the gas-phase dissociative electron attachment e⁻ + ScCl3 → ScCl2 + Cl⁻
functional: CCSD(T)//ωB97X-D3(BJ)
remark: not checked against measurements
thermochemical threshold energy at 0 K: 1.93 eV

wurtzite AlN with Li on 4.17% of the cation sites and V on 4.17% of the cation sites, stress-free, one quasi-random Al44Li2V2N48 cell
functional: r2SCAN+rVV10
density: 3.274 g/cm³
effective polar phonon frequency (perpendicular to c): 647 cm-1
effective polar phonon frequency (along c): 578 cm-1

Al/Ir-terminated IrAl(110) with adsorbed CH3CNCH2
functional: rev-vdW-DF2
shortest bond from adsorbate C to surface Ir: 2.05 Å
shortest bond from adsorbate N to surface Al: 1.91 Å
C-H bond length within the adsorbate: 1.10 Å
longest C-N bond length within the adsorbate: 1.46 Å
C-C bond length within the adsorbate: 1.50 Å

2H-MoSe2 (monolayer, free-standing), defect: V_Se
functional: r2SCAN+rVV10 + spin-orbit coupling
remark: such values missed their lab check
transition level above valence band (0/-1): 1.23 eV
transition level below conduction band (0/-1): 0.23 eV
transition level relative to the vacuum level (0/-1): -4.25 eV

surface-fluorinated β-Ga2O3(010), 11.6 F nm⁻², reaction Ga(CH3)2* + F* + CH4(g) → Ga(CH3)3* + HF(g) at a top Ga atom (originally bonded to 3 F and 2 O), 1.37 nm² surface cell
functional: rev-vdW-DF2//r2SCAN+rVV10
remark: not checked against measurements; a state may be metastable; the surface is metastable, as it has a lower form
reaction energy of the ligand's uptake: 1.85 eV

3C-SiC (space group F-43m, no. 216), In_{C}
functional: DD-RSH-CAM
remark: a charge may not be stable; a further charge may be stable; this method missed its lab check
highest stable charge: 5 e

Rb4Au7Sn2 (space group R-3m), r2SCAN structure
functional: LAK
ballistic conductance per area (across the (0001) plane): 0.200 ×10¹⁵ S/m²
ballistic conductance per area (across the (10-10) plane): 0.147 ×10¹⁵ S/m²
ballistic conductance per area (across the (11-20) plane): 0.145 ×10¹⁵ S/m²
ballistic conductance per area (across the (10-11) plane): 0.149 ×10¹⁵ S/m²

the gas-phase abstraction AlCl3 + SiH3 → AlCl2 + SiH3Cl
functional: ωB97M-V//ωB97X-D3(BJ)
remark: this method missed its lab check on activation energies; the saddle lies below the separated products
activation enthalpy at 298 K (from separated reactants, doublet path): 26.7 kJ/mol

Mo substituting for one Si atom in the outermost atomic layer of Si-terminated TaSi2(10-12), optimized geometry has Mo off its nominal site
functional: rev-vdW-DF2
remark: this method missed its lab check on pure metals
substitution energy (Mo taken from solid Mo, Si returned to solid Si): 2.42 eV
segregation energy (from the like site 4.2 Å deep, negative if this site is favored): 0.31 eV

isolated V⁰–Zn⁰ atom pair, most stable electronic state found, E = 0 for the dissociated atoms
functional: scalar-relativistic ωB97M-V
remark: not checked against measurements
interaction energy (0.25 Å apart): 7525.4 eV
interaction energy (0.3 Å apart): 4861.9 eV
interaction energy (0.35 Å apart): 3320.2 eV
interaction energy (0.4 Å apart): 2368.4 eV
interaction energy (0.45 Å apart): 1661.7 eV
interaction energy (0.5 Å apart): 1167.8 eV

polar Pca2_1 Hf0.5Zr0.5O2(001) slab between the (110) faces of two molybdenum electrodes shorted together, 8 cation planes thick, ordered alloy, bcc Mo strained to fit the film, abrupt single-domain model, polarization counted from cubic fluorite, with 1/2 H added for each outermost cation at its top interface, polarized away from the top interface, at the interface that the polarization points away from
functional: r2SCAN+rVV10
remark: not checked against measurements
greatest height of the film's O beyond its outermost cations: 1.50 Å

diamond cubic Si, Ge_{Si}-V_{Si} associate, charge -1, spin 3/2, about C3v symmetry, nucleus: Si with 4 Si at 2.36 to 2.37 Å, 3.94 Å from the atom with the most spin, mean of 6 alike
functional: PBEsol on HSE06 geometries
remark: the ground state is unsure; the isotropic part lacks core polarization
isotropic ²⁹Si hyperfine coupling a: -7.48 MHz
axial ²⁹Si hyperfine coupling b (A∥ = a + 2b): -1.28 MHz

bare a-Al2O3, reaction [C4H12NSi]* + Hf(NMe2)4 → NMe2* + [C4H12NSi]Hf(NMe2)3* (Hf(NMe2)4 = tetrakis(dimethylamido)hafnium) at a full inhibitor layer of (dimethylamino)trimethylsilane (bound by SiMe3(NMe2) → SiC4H12N* + CH3*; 0.9 per nm²), surface cell area 1.11 nm², p = 10 Pa
functional: transition-state theory on optB88-vdW//r2SCAN+rVV10
remark: not checked against measurements; a higher saddle may lie on the way; an unconfirmed saddle; one patch of a glass that a learned potential made; with estimated vibrations
Arrhenius activation energy of the reaction from the adsorbed state (250 °C): 1.18 eV
log10 of the rate constant of the reaction from the adsorbed state in s⁻¹ (250 °C): -0.7
log10 of the reverse rate constant in s⁻¹ (250 °C): 4.0
log10 of the forward rate per site in s⁻¹, ignoring the reverse reaction (250 °C): -3.2

reduced-density amorphous InGaZnO4 (ρ = 4.75 g cm⁻³), O atom (bonded to 1 In, 1 Ga and 1 Zn at 1.80 to 2.08 Å), defect-free quenched configuration #4
functional: HSE06 on r2SCAN geometries
remark: such values missed their lab check; a learned potential made the glass
quadrupole coupling C_Q of ¹⁷O: 5.13 MHz

amorphous HfO2 surface bearing 6.7 OH groups per nm², reaction O-H* + Hf(NMe2)4 → O-Hf(NMe2)3* + HNMe2 (Hf(NMe2)4 = tetrakis(dimethylamido)hafnium) at a full inhibitor layer of iodoethane (bound by EtI → C2H5* + I*; 1.7 per nm²), less one molecule per cell,, surface cell area 1.19 nm², p = 10 Pa
functional: transition-state theory on ωB97M-V//r2SCAN+rVV10
remark: not checked against measurements; one patch of a glass that a learned potential made; other bonds change too; with estimated vibrations
Arrhenius activation energy of the reaction from the adsorbed state (250 °C): 0.47 eV
log10 of the rate constant of the reaction from the adsorbed state in s⁻¹ (250 °C): 8.5
log10 of the reverse rate constant in s⁻¹ (250 °C): 4.1
Arrhenius activation energy of desorption of the gaseous product (250 °C): 0.86 eV
log10 of the rate constant of desorption of the gaseous product in s⁻¹ (250 °C): 10.9
log10 of the reaction probability per collision (250 °C): 0.0

(Mg, Ti)-codoped w-Al0.67Sc0.33N with Mg on 2.08% and Ti on 2.08% of cation sites, 0 GPa, Al30Sc16TiMgN48 quasirandom supercell, single configuration
functional: r2SCAN+rVV10
density: 3.397 g/cm³
effective polar phonon frequency (perpendicular to c): 610 cm-1
effective polar phonon frequency (along c): 485 cm-1

an isolated pair of neutral C and Mo atoms, lowest electronic state found, relative to the separate atoms
functional: scalar-relativistic r2SCAN
remark: not checked against measurements
interaction energy (1.5 Å apart): -3.802 eV

(100) ScF3 at the fivefold site, reaction Sc* + 3 F* + pyridine(g) → Sc vacancy + ScF3(py)(g) (py = pyridine) at a top Sc atom (originally bonded to 5 F), 1.62 nm² surface cell
functional: HSE06-D3(BJ)//r2SCAN+rVV10
remark: not checked against measurements; the vacancy's form may be peculiar to r2SCAN+rVV10
overall reaction energy per atom removed: 4.25 eV

zinc-blende BP, Sn_{B}, N_defect = 1e20 cm^-3, charge state +1, free-carrier scattering omitted
functional: r2SCAN + T-matrix and Boltzmann transport
remark: this method missed its lab check on dopants that give free carriers
reduction of the lattice thermal conductivity at 300 K: 71 %
added thermal resistivity at 300 K: 5.2 m K/kW

aqueous C6H22N4⁴⁺, singlet, protonated at amine N ×4; ligand, in any protonation state: triethylenetetramine
functional: ωB97M-V/SMD//B3LYP-D4 with no outer waters
HOMO energy: -13.435 eV
LUMO energy (may be a diffuse state): 0.749 eV
continuum solvation energy: -2866.4 kJ/mol
dipole moment (about the center of mass): 8.47 D

anatase TiO2 with 1 Al for Ti and 1 Sb for Ti in 8 formula units, lowest arrangement found, stress-free, space group P-42m, the ideal anatase cell's axes a ≤ b
functional: r2SCAN+rVV10
remark: not checked against measurements
lattice constant a: 3.765 Å
lattice constant b: 3.765 Å
lattice constant c: 9.614 Å
volume per formula unit: 34.06 Å³

an O vacancy holding two H in amorphous In-Zn oxide (In:Zn = 1:5), Fermi level at the conduction band minimum, against ½O2 and ½H2
functional: DD-PBE0
remark: a learned potential made the glass; not checked against measurements
standard deviation over sites of the formation energy (charge +2): 0.42 eV
standard deviation over sites of the formation energy (charge 0): 0.36 eV

CH3I adsorbed on Ru(0001)
functional: RPBE//rev-vdW-DF2
remark: the same calculation in rev-vdW-DF2 missed its lab check on binding energies
harmonic free energy of adsorption at 10 Pa (200 °C): 0.66 eV
harmonic free energy of adsorption at 10 Pa (300 °C): 0.88 eV
harmonic free energy of adsorption at 10 Pa (400 °C): 1.10 eV

pristine Rh(111), C atom (in C2H6NSi; bonded to 3 H and N; one of 2 alike) of reacted SiH3(NMe2) (split into C2H6NSi (on Rh) and 3 × H (on Rh)), θ = 1.01 nm⁻²
functional: r2SCAN ΔSCF on r2SCAN+rVV10 geometries
remark: its lab check passed, but had no case like this; other products may be lower; the hole is probably overscreened in this small cell; a charge-transfer final state, so the main line may lie higher
core-level C 1s binding energy (from the Fermi level, calibrated to one measured line): 285.81 eV